First-principles data

Crystal; Space group; System; Functional; Computed largest eigenvalue gap in the neighborhood of the Fermi level [eV]; Computed energy gap between occupied and unoccupied states [eV]
AgIn5S4Se4; P-42m; neutral sulfur-on-selenium antisite (SSe), 28-atom simulation cell; HISS; 1.556; 1.556